{"compound": "shorted Hf0.5Zr0.5O2-based FeCAP (Pca21 phase, (111) orientation) with Rh(111) electrodes", "system": "6 cation planes thick, ordered alloy, fcc Rh strained to fit the film, abrupt single-domain model, polarization counted from cubic fluorite, with 1/2 O removed and 1/2 F added for each outermost cation at its top interface, polarized toward the top interface", "method": "PBEsol on r²SCAN+rVV10 geometries", "remark": "the same calculation in HSE06 missed its lab check", "electron barrier (interface that the polarization points away from) [eV]": 1.76, "electron barrier (interface that the polarization points toward) [eV]": 1.72, "hole barrier (interface that the polarization points away from) [eV]": 2.24, "hole barrier (interface that the polarization points toward) [eV]": 2.28}
{"compound": "a shorted capacitor of polar (Pca21) Hf0.5Zr0.5O2 (001) between W(110) electrodes", "system": "8 cation planes thick, ordered alloy, bcc W strained to fit the film, abrupt single-domain model, polarization counted from cubic fluorite, with Hf in place of all the outermost cations at its top interface, polarized away from the top interface", "method": "r²SCAN+rVV10", "remark": "the same calculation in HSE06 missed its lab check", "electron barrier (interface that the polarization points away from) [eV]": 1.50, "electron barrier (interface that the polarization points toward) [eV]": 2.06, "hole barrier (interface that the polarization points away from) [eV]": 3.12, "hole barrier (interface that the polarization points toward) [eV]": 2.56}